crystal	symmetry	case	measured	theory	remark	result
ordered Rb₂S₀.₅Se₀.₅	R3̄m	-	-	HLE17	-	CBM effective mass 0.41 m_e
TiRh₂Pd	P4/mmm	-	-	r2SCAN	-	mean density of states in a window of roughly ±0.2 eV centred on EF 0.780 states/eV per atom; mean Fermi speed 4.134 10⁵ m/s; Drude plasma energy ħω_p averaged over directions 5.418 eV; ħω_p,ab 5.542 eV; Drude plasma energy ħω_p along the c axis 5.160 eV; direction-averaged ρλ 8.338 10⁻¹⁶ Ω m²
Cu₂SbPS₈	C2	-	-	AK13	-	hole conductivity effective mass (directional harmonic mean) 2.597 m_e
Pd₄Sn	Cmmm	-	-	r2SCAN	-	mean density of states in a window of roughly ±0.2 eV centred on EF 0.467 states/eV per atom
LiTa₂NbO₈	Cm	-	-	optB86b-vdW	-	calculated VBM–CBM gap 2.37 eV
Y6Sb3Te2Se	C2/m	-	-	r2SCAN	-	cell volume per atom 28.7 A^3/atom
ZrInSeS	R3m	-	-	HSE06	doubtful: it includes the strain energy of another functional's geometry	formation energy -1.17 eV atom⁻¹
Cu2CdPbS2Se2	C2	-	-	MS-PBEl	-	mean density of states in a window of roughly ±0.2 eV centred on EF 0.217 states/eV per atom
Nb₃Mn₂Pd	P4/mmm	-	-	SevenNet-0 (machine-learned potential)	-	Voigt–Reuss–Hill shear modulus 53.09 GPa; Young's modulus (Voigt–Reuss–Hill average) 146.8 GPa; elastic constant C11 287.7 GPa; elastic constant C12 185.0 GPa; elastic constant C13 168.8 GPa; elastic constant C33 254.3 GPa
ScSb₃Se₃Te₃	Pm	-	-	BEEF-vdW	-	hole conductivity effective mass (directional harmonic mean) 0.414 m_e
Ni4ZnAl3	P4/mmm	-	-	TPSS	-	mean density of states in a window of roughly ±0.2 eV centred on EF 0.474 states/eV per atom
Cu₃SbSe₄	I4̄2m	-	formation enthalpy -178.6 kJ/mol, or -0.2314 eV/atom (298 K, EMF)	LDA	doubtful: it includes the strain energy of another functional's geometry	formation energy -0.13 eV atom⁻¹
LuTaN₂O	Ima2	-	-	PBEsol	-	calculated VBM–CBM gap 1.04 eV
ordered Mg₀.₅Zn₀.₅Hf₀.₂₅Zr₁.₇₅	I4mm	uniaxial [001] strain of +1%	-	MACE-MPA-0 (machine-learned potential)	-	cell volume per atom 21.6 A^3/atom
NbMoS₃Se	P3m1	-	-	GFN1-xTB (tight binding)	doubtful: it relaxed to a cell whose proportions differ from the given one's by over 8%; without LO-TO splitting	highest Γ-point phonon frequency 366 cm^-1
HfZr2GeO8	P2/m	-	-	r2SCAN	-	cell volume per atom 11.9 A^3/atom